Computed values

Within r²SCAN+rVV10, Mg25SnSe27 [Imm2] is found to have a bulk elastic modulus of 65 GPa.
Within r2SCAN, neutral V_O in Sr2HfZrO6 [P21/c] is found to have a total magnetic moment change ΔM upon vacancy formation of 0.00 μ_B.
Na3CuNb2Sb2O12 [P-1] was studied in r2SCAN, where its cell volume per atom equals 12.8 Å³/atom.
Within r²SCAN+U, a neutral O vacancy in HfMo2O8 [P-31c] is found to have a total magnetic moment change ΔM upon vacancy formation of 2 μ_B.
Within r2SCAN, the (0001) surface of Ti12Tl5C8 [P-6m2] (remark: on (0001), next to Tl) is found to have an activation barrier Ea for H2O(ads) dissociation calculated with the r2SCAN functional of 1.55 eV, a r2SCAN H2O(g) dissociative chemisorption barrier of 1.42 eV, a r²SCAN co-adsorption energy of adjacent H2O fragments of 0.95 eV and a transition-state (TS) energy for H2O splitting at the r2SCAN level of 1.42 eV.
Ba2SrH4Cl2 [I4/mmm] was studied in r²SCAN+U ΔSCF, scaled to measurement, where its estimated E_abs (Ce³⁺, lowest 4f→5d) equals 2.16 eV.
NaGaSiO4 [R3] was studied in r2SCAN, where its self-trapping energy of the hole polaron equals 1.02 eV and its separation between the STH level and the top of the valence band equals 2.39 eV.
Within r2SCAN, Ca2TiSnO6 [P21/c] is found to have a magnetic moment of 0.00 μB/atom.
Mg14CdPb [P-3m1] was studied in r2SCAN, where its cell volume per atom equals 23.0 Å³/atom.
InGaTe2 [C2/c] was studied in DD-RSH-CAM, where its computed electronic band gap from the dielectric-dependent range-separated hybrid DD-RSH-CAM equals 1.15 eV.
RuSiTe [P21/c] was studied in r²SCAN+rVV10, where its magnetic moment equals 0.00 μB/atom.
MgMo2O4 [Fd-3m] was studied in r²SCAN+U, where its bulk elastic modulus equals 158 GPa.